| formula | space group | system | functional | result | experiment |
|---|---|---|---|---|---|
| PbSe(10-10) surface | P63/mmc, hexagonal | 14.6 Å film | HSE12+SOC | theoretical bandgap energy 0.63 eV | bulk PbSe (phase not stated): band gap = 0.26 eV (298 K, direct, at L, optical absorption) |
| K2LaO6I | Fm-3m | N substituting for O, 4.17% N | hybrid DFT (HSE06) | net spin magnetisation per cell 1 Bohr magnetons; maximum site-projected spin moment 0.571 Bohr magnetons | - |
| Ba2Au3Si | Pmm2 | - | DFT (LDA) | density of states within about 0.4 eV of the Fermi energy 0.571 states/eV per atom | - |
| Zn7Ga3 | P-1 | neutral Zn vacancy (site 3 of 4), 30-atom cell | N12 | density of states within about 0.4 eV of the Fermi energy 0.285 states/eV per atom | - |